* amorphous MoO3 with 4.1 OH per nm² (a model of molybdenum's native oxide), reaction [C4H9O3P]H* + HfCl4 → [C4H9O3P]HfCl3* + HCl at a full inhibitor layer of butylphosphonic acid (bound by BuPO3H2 + OH* → PC4H10O3* + H2O; 3.4 per nm²), 1.46 nm² cell, gas at 10 Pa: transition-state theory on rev-vdW-DF2//r2SCAN+rVV10 (remark: not checked against measurements; from a constrained structure, not a true saddle; one patch of a glass that a learned potential made; with estimated vibrations) log10 of the fraction of impinging molecules that react at 250 °C 0.0
* SiHCl3 + SiCl2 → SiHCl2SiCl3 (insertion, gas phase): transition-state theory with Eckart tunneling on ωB97M-V//ωB97X-D3(BJ) (remark: this method missed its lab check on rates; may be far slower at low pressure) log10 of the per-collision reaction probability at 100 °C in the high-pressure limit -13.2, log10 of the per-collision reaction probability at 200 °C in the high-pressure limit -11.6, log10 of the per-collision reaction probability at 300 °C in the high-pressure limit -10.5, log10 of the per-collision reaction probability at 400 °C in the high-pressure limit -9.8
* gas-phase formation of SnH(CH3)3 and AlH2(CH3) from Sn(CH3)4 and AlH3 via ligand exchange: transition-state theory with Eckart tunneling on ωB97M-V//ωB97X-D3(BJ) (remark: not checked against measurements) log10 of the per-collision reaction probability at 100 °C in the high-pressure limit -8.0, log10 of the per-collision reaction probability at 200 °C in the high-pressure limit -7.2, log10 of the per-collision reaction probability at 300 °C in the high-pressure limit -6.6, log10 of the per-collision reaction probability at 400 °C in the high-pressure limit -6.2
* the gas-phase ligand exchange WOCl4 + AlH(CH3)2 → WH(O)Cl3 + Al(CH3)2Cl: transition-state theory with Eckart tunneling on ωB97M-V//ωB97X-D3(BJ) (remark: not checked against measurements; in ωB97M-V at 300 °C it's limited by collisions, so only an upper bound; one step's saddle wasn't found in DFT; overstated, as the saddle lies below the reactants) log10 of the per-collision reaction probability at 100 °C in the high-pressure limit 0.0, log10 of the per-collision reaction probability at 200 °C in the high-pressure limit 0.0, log10 of the per-collision reaction probability at 300 °C in the high-pressure limit 0.0, log10 of the per-collision reaction probability at 400 °C in the high-pressure limit 0.0
* gas-phase formation of GeCl3CH3 and Al(CH3)2Cl from GeCl4 and Al(CH3)3 via ligand exchange: transition-state theory with Eckart tunneling on ωB97M-V//ωB97X-D3(BJ) (remark: not checked against measurements) log10 of the per-collision reaction probability at 100 °C in the high-pressure limit -12.7, log10 of the per-collision reaction probability at 200 °C in the high-pressure limit -11.2, log10 of the per-collision reaction probability at 300 °C in the high-pressure limit -10.2, log10 of the per-collision reaction probability at 400 °C in the high-pressure limit -9.5
* RhCl(PF3) + N2O → RhOCl(PF3) + N2 (O transfer, gas phase): transition-state theory with Eckart tunneling on ωB97M-V//ωB97X-D3(BJ) (remark: this method missed its lab check on rates) log10 of the per-collision reaction probability at 100 °C in the high-pressure limit -14.8, log10 of the per-collision reaction probability at 200 °C in the high-pressure limit -12.6, log10 of the per-collision reaction probability at 300 °C in the high-pressure limit -11.1, log10 of the per-collision reaction probability at 400 °C in the high-pressure limit -10.0
* WOF4 + CO → WF4 + CO2 (O transfer, gas phase): transition-state theory with Eckart tunneling on ωB97M-V//ωB97X-D3(BJ) (remark: this method missed its lab check on rates; part of the path wasn't followed, so the barrier may be higher; a far lower saddle may exist) log10 of the per-collision reaction probability at 100 °C in the high-pressure limit -29.2, log10 of the per-collision reaction probability at 200 °C in the high-pressure limit -24.0, log10 of the per-collision reaction probability at 300 °C in the high-pressure limit -20.6, log10 of the per-collision reaction probability at 400 °C in the high-pressure limit -18.1
* gas-phase ligand exchange between Si(CH3)3(N(CH3)2) and Si2H6 to give SiH(CH3)2(N(CH3)2) and CH3SiH2SiH3: transition-state theory with Eckart tunneling on ωB97M-V//ωB97X-D3(BJ) (remark: not checked against measurements) log10 of the per-collision reaction probability at 100 °C in the high-pressure limit -45.3, log10 of the per-collision reaction probability at 200 °C in the high-pressure limit -37.1, log10 of the per-collision reaction probability at 300 °C in the high-pressure limit -31.8, log10 of the per-collision reaction probability at 400 °C in the high-pressure limit -28.0
* amorphous HfO2 with 6.7 OH/nm², reaction O-H* + ZrCl4 → O-ZrCl3* + HCl, A = 1.19 nm², P = 10 Pa: transition-state theory on optB88-vdW//r2SCAN+rVV10 (remark: r2SCAN+rVV10 missed its lab check on sticking probabilities; one patch of a glass that a learned potential made; with estimated vibrations) log10 of the fraction of impinging molecules that react at 250 °C 0.0
* gas-phase reaction Si(CH3)3(NHSi(CH3)3) + HOSiH2OSiH2OH → Si(CH3)3(OSiH2OSiH2OH) + Si(CH3)3(NH2), second reactant: a molecular model of a pair of neighbouring silanols; surface modeled: silica: transition-state theory with Eckart tunneling on ωB97M-V//ωB97X-D3(BJ) (remark: not checked against measurements; a proton relay through the neighboring OH wasn't searched, and can be far lower) log10 of the per-collision reaction probability at 100 °C in the high-pressure limit -16.0, log10 of the per-collision reaction probability at 200 °C in the high-pressure limit -14.5, log10 of the per-collision reaction probability at 300 °C in the high-pressure limit -13.5, log10 of the per-collision reaction probability at 400 °C in the high-pressure limit -12.8
* TiN(100) (clean surface), reaction MoCl5 → MoCl4* + Cl* at a full inhibitor layer of hexanethiol (bound by HexSH → C6H13S* + ½ H2; 5.6 per nm²), less one molecule per cell,, A = 1.78 nm², P = 10 Pa: transition-state theory on r2SCAN+rVV10 (remark: not checked against measurements; from a constrained structure, not a true saddle; the inhibitors move aside, over an unknown barrier; the top may be a constrained point on the way into the layer; with estimated vibrations) log10 of the fraction of impinging molecules that react at 400 °C -0.1
* Mo(110) (clean surface), reaction MoO2Cl2 → MoO2Cl* + Cl* at a full inhibitor layer of benzaldehyde (bound by benzaldehyde → C7H5O* + ½ H2; 2.0 per nm²), less one molecule per cell,, A = 1.54 nm², P = 10 Pa: transition-state theory on r2SCAN+rVV10 (remark: not checked against measurements; an upper limit; with estimated vibrations) log10 of the fraction of impinging molecules that react at 400 °C 0.0
* amorphous Si3N4 surface with 4.3 NH2 nm⁻² and 4.3 NH nm⁻², reaction N-H* + Hf(OiPr)4 → N-Hf(OiPr)3* + iPrOH (Hf(OiPr)4 = tetraisopropoxohafnium) at a full inhibitor layer of acetylacetone (enol) (bound by Hacac + NH2* → C5H7O2* + NH3; 3.4 per nm²), A = 1.16 nm², P = 10 Pa: transition-state theory on rev-vdW-DF2//r2SCAN+rVV10 (remark: not checked against measurements; from a constrained structure, not a true saddle; its edge-sharing tetrahedra may be unusually reactive; one patch of a glass that a learned potential made; the slab has a lower form; with estimated vibrations) log10 of the fraction of impinging molecules that react at 250 °C -53.3
* hydroxylated m-ZrO2(-111) with 4.5 bridging OH/nm², reaction O-H* + Zr(NMe2)4 → O-Zr(NMe2)3* + HNMe2 (Zr(NMe2)4 = tetrakis(dimethylamido)zirconium) at a full inhibitor layer of (dimethylamino)trimethylsilane (bound by SiMe3(NMe2) + H* → SiC3H9* + C2H7N; 3.0 per nm²), A = 1.33 nm², P = 10 Pa: transition-state theory on optB88-vdW//r2SCAN+rVV10 (remark: not checked against measurements; a higher saddle may lie on the way; no saddle was found; the products lie above the transition state; with estimated vibrations) log10 of the fraction of impinging molecules that react at 250 °C -38.8
* Cu(111) (clean surface), reaction SiH3(nBu) → SiH2(nBu)* + H* (SiH3(nBu) = butylsilane), A = 0.88 nm², P = 10 Pa: transition-state theory on r2SCAN+rVV10 (remark: this method missed its lab check on sticking probabilities; no saddle was found) log10 of the fraction of impinging molecules that react at 250 °C 0.0
* gas-phase reaction Hf(CH3O)(MeCp)2(CH3) + Si(NH2)4 → Hf(MeCp)2(CH3)(NH2) + Si(NH2)3(OCH3), second reactant: a molecular model of an amino group; surface modeled: silicon nitride: transition-state theory with Eckart tunneling on ωB97M-V//ωB97X-D3(BJ) (remark: not checked against measurements) log10 of the per-collision reaction probability at 100 °C in the high-pressure limit -12.3, log10 of the per-collision reaction probability at 200 °C in the high-pressure limit -11.2, log10 of the per-collision reaction probability at 300 °C in the high-pressure limit -10.5, log10 of the per-collision reaction probability at 400 °C in the high-pressure limit -10.0
* AlN(0001) fully covered by NH2 and NH3 in a 3:1 ratio, one per top Al site, reaction Mo(PhEt)2 → Mo(PhEt)* + PhEt (Mo(PhEt)2 = bis(ethylbenzene)molybdenum), A = 1.00 nm², P = 10 Pa: transition-state theory on rev-vdW-DF2//r2SCAN+rVV10 (remark: this method missed its lab check on sticking probabilities; a lower path may exist; a structure isn't fully relaxed; from a constrained structure, not a true saddle; the polar slab has an unscreened field; with estimated vibrations) log10 of the fraction of impinging molecules that react at 250 °C -14.5
* bare W(110), reaction Mo(PhEt)2 → C16H19Mo* + H* (by C-H scission; Mo(PhEt)2 = bis(ethylbenzene)molybdenum) at a full inhibitor layer of (dimethylamino)trimethylsilane (bound by SiMe3(NMe2) → SiC5H14N* + ½ H2; 2.0 per nm²), less one molecule per cell,, 1.48 nm² cell, gas at 10 Pa: transition-state theory on optB88-vdW//r2SCAN+rVV10 (remark: not checked against measurements; a structure isn't fully relaxed; with estimated vibrations) log10 of the fraction of impinging molecules that react at 250 °C 0.0
* gas-phase reaction SiCl3(CH2CH2CH3) + cyclo[OSiH2OSiH2] → SiCl2(CH2CH2CH3)(OSiH2OSiH2Cl), second reactant: a molecular model of a siloxane ring of two Si; surface modeled: silica: transition-state theory with Eckart tunneling on ωB97M-V//ωB97X-D3(BJ) (remark: not checked against measurements) log10 of the per-collision reaction probability at 100 °C in the high-pressure limit -10.3, log10 of the per-collision reaction probability at 200 °C in the high-pressure limit -9.4, log10 of the per-collision reaction probability at 300 °C in the high-pressure limit -8.8, log10 of the per-collision reaction probability at 400 °C in the high-pressure limit -8.4
* gas-phase reaction MoO2Br2 + Si(OH)(CH3)(OSiH3)2 → MoO(OSi(CH3)(OSiH3)2)(OH)Br2, second reactant: a molecular model of a silanol beside a methyl; surface modeled: a low-k organosilicate: transition-state theory with Eckart tunneling on ωB97M-V//ωB97X-D3(BJ) (remark: not checked against measurements) log10 of the per-collision reaction probability at 100 °C in the high-pressure limit -16.4, log10 of the per-collision reaction probability at 200 °C in the high-pressure limit -14.7, log10 of the per-collision reaction probability at 300 °C in the high-pressure limit -13.6, log10 of the per-collision reaction probability at 400 °C in the high-pressure limit -12.8
* gas-phase conversion of SiH2Cl2 to SiHCl2OCHO via protonolysis by HCOOH with release of H2: transition-state theory with Eckart tunneling on ωB97M-V//ωB97X-D3(BJ) (remark: this method missed its lab check on rates) log10 of the per-collision reaction probability at 100 °C in the high-pressure limit -18.1, log10 of the per-collision reaction probability at 200 °C in the high-pressure limit -15.5, log10 of the per-collision reaction probability at 300 °C in the high-pressure limit -13.8, log10 of the per-collision reaction probability at 400 °C in the high-pressure limit -12.6
* model native oxide of W: a-WO3, 4.1 OH nm⁻², reaction Mo(C6H6)2 → Mo(C6H6)* + C6H6, A = 1.46 nm², P = 10 Pa: transition-state theory on HSE06-D3(BJ)//r2SCAN+rVV10 (remark: r2SCAN+rVV10 missed its lab check on sticking probabilities; a lower path may exist; a structure isn't fully relaxed; an upper limit; from a constrained structure, not a true saddle; its electronic state is in doubt; may be too low, as electrons probably enter the slab's coarsely sampled conduction band; one patch of a glass that a learned potential made; with estimated vibrations) log10 of the fraction of impinging molecules that react at 250 °C -5.7
* amorphous SiO2 with 4.1 OH/nm², reaction O-H* + Mo(NtBu)2(NMe2)2 → O-Mo(NtBu)2(NMe2)* + HNMe2 (Mo(NtBu)2(NMe2)2 = bis(tert-butylimido)bis(dimethylamido)molybdenum), A = 1.45 nm², P = 10 Pa: transition-state theory on rev-vdW-DF2//r2SCAN+rVV10 (remark: this method missed its lab check on sticking probabilities; an upper limit; no saddle was found; one patch of a glass that a learned potential made; the slab has a lower form) log10 of the fraction of impinging molecules that react at 250 °C 0.0
* gas-phase reaction MoH2Cp2 + Si(OH)(OSiH3)3 → MoHCp2(OH) + SiH(OSiH3)3, second reactant: a molecular model of a lone silanol; surface modeled: silica: transition-state theory with Eckart tunneling on ωB97M-V//ωB97X-D3(BJ) (remark: not checked against measurements) log10 of the per-collision reaction probability at 100 °C in the high-pressure limit -33.7, log10 of the per-collision reaction probability at 200 °C in the high-pressure limit -28.2, log10 of the per-collision reaction probability at 300 °C in the high-pressure limit -24.7, log10 of the per-collision reaction probability at 400 °C in the high-pressure limit -22.2